Calculations on N on O's site in amorphous InGaZnO4 (cooled at 3 K/ps) (at an O site originally bonded to In at 2.06 Å, In at 2.09 Å, In at 2.10 Å) with HSE06 (relaxed in HSE06) (remark: a learned potential made the glass; not checked against measurements, and a related check on crystals missed; one site in one model) yield a V_O filling energy per ½N2 (charge 0 vacant, -1 occupied, εF at the CBM, negative if energy is released) of 0.86 eV and a V_O filling energy per ½N2 (charge +2 vacant, -1 occupied, εF at the CBM, negative if energy is released) of -0.01 eV.